Calculated properties

ωB97M(2)//PBE0-D3(BJ) run on gas-phase reaction MoCl(NH2)4 → Mo(NH2)4 + Cl finished: bond dissociation enthalpy at 298 K = 326.7 kJ/mol
transition-state theory on optB88-vdW//r2SCAN+rVV10 run on hydroxylated α-cristobalite SiO₂(101) (4.9 single silanols/nm²), reaction O-H* + RuO4 → O-RuO3(OH)*, 1.63 nm² supercell, gas pressure 10 Pa (remark: r2SCAN+rVV10 missed its lab check on sticking probabilities) finished: Arrhenius activation energy of the reaction from the adsorbed state (250 °C) = 1.16 eV, log10 of the rate constant of the reaction from the adsorbed state in s⁻¹ (250 °C) = 0.6, log10 of the reverse rate constant in s⁻¹ (250 °C) = 11.0, log10 of the forward rate per site in s⁻¹, ignoring the reverse reaction (250 °C) = -6.7
PBE0-D3(BJ) run on gaseous GaH3 finished: Ga-H distance (centre to ligand) = 1.554 Å, intrinsic atomic orbital charge on the central Ga = 0.47 e, Bader charge on the central Ga = 1.18 e
PW6B95-D3(BJ)//ωB97X-D3(BJ) run on pre-reactive complex for gas-phase ligand exchange between MoO₂I₂ and AlCl₃ to form MoO₂ClI and AlCl₂I, spin singlet (remark: not checked against measurements) finished: enthalpy at 298 K relative to the separated reactants = -105.5 kJ/mol
ωB97M-V//ωB97X-D3(BJ) run on gaseous HfCl2(OMe), name: dichloro(methoxo)hafnium finished: change in the cation's energy on relaxing from the neutral's geometry = -0.26 eV, change in the anion's energy on relaxing from the neutral's geometry = -0.03 eV
dielectric-dependent range-separated hybrid r2SCAN run on neighbouring pair of Se vacancies, one in the top and one in the bottom Se sublayer, in free-standing monolayer 1T-HfSe₂ (remark: a shallow level, mostly set by the cell's size; depends on the cell's size; such values missed their lab check) finished: transition level above valence band (+2/+1) = 1.20 eV, transition level below conduction band (+2/+1) = 0.85 eV, transition level relative to the vacuum level (+2/+1) = -5.29 eV, transition level above valence band (+1/0) = 1.52 eV, transition level below conduction band (+1/0) = 0.53 eV, transition level relative to the vacuum level (+1/0) = -4.97 eV
transition-state theory on PBE0-D3(BJ)//ωB97M-V run on gas-phase reaction Ir(MeCp)(cod) + NH3 → Ir(NH2)(cod) + MeCpH, cod: 1,5-cyclooctadiene (remark: not checked against measurements; the saddle lies below the separated products; a species has a lower, rearranged form; the barrier from the reactants' complex may be much higher) finished: log10 of the rate per molecule in s⁻¹ under 100 Pa of the co-reactant (200 °C) = -15.3, log10 of the rate per molecule in s⁻¹ under 100 Pa of the co-reactant (300 °C) = -11.0, log10 of the rate per molecule in s⁻¹ under 100 Pa of the co-reactant (400 °C) = -8.1
scalar-relativistic r2SCAN run on isolated neutral Cu–Rb diatomic system, lowest electronic state identified finished: highest occupied orbital energy (0.25 Å apart) = -3.12 eV, highest occupied orbital energy (0.3 Å apart) = -3.81 eV, highest occupied orbital energy (0.35 Å apart) = -4.56 eV, highest occupied orbital energy (0.4 Å apart) = -5.45 eV, highest occupied orbital energy (0.45 Å apart) = -3.61 eV, highest occupied orbital energy (0.5 Å apart) = -3.77 eV
r²SCAN run on low-density a-InGaZnO₄ model with ρ = 5.24 g·cm⁻³, O atom (bonded to 1 In and 2 Zn; 3.00 Å from the defect) at an O vacancy holding one H (charge +1; as H on metal; the missing O was bonded to 2 Ga and 1 Zn; nearest metals Ga at 1.8 Å, Zn at 2.0 Å, Ga at 2.7 Å, Zn at 3.1 Å and Zn at 3.6 Å) (remark: such values missed their lab check; a learned potential made the glass) finished: quadrupole coupling C_Q of ¹⁷O = 4.77 MHz, field-gradient asymmetry η = 0.25
ωB97M-V//ωB97X-D3(BJ) run on gas-phase dissociation Si(OH)(OtBu)2 → Si(OtBu)2 + OH (remark: not checked against measurements) finished: bond dissociation energy at 0 K = 3.28 eV
HSE06 on r2SCAN geometries run on extra K atom in amorphous phosphosilicate with eight Si per P, charge q = +1, EF − E_VBM = Eg/2, mean of the per-cell minimum-energy sites (remark: not checked against measurements; the glass is a bond-switching model) finished: solution energy (against a free K atom) = -3.39 eV
HSE06 on r2SCAN geometries run on amorphous In-Ga-Zn oxide (In:Ga:Zn = 3:1:1), O atom (bonded to 1 In, 2 Ga and 1 Zn at 1.87 to 2.61 Å), defect-free, quenched sample 3 (remark: such values missed their lab check; a learned potential made the glass) finished: quadrupole coupling C_Q of ¹⁷O = 4.56 MHz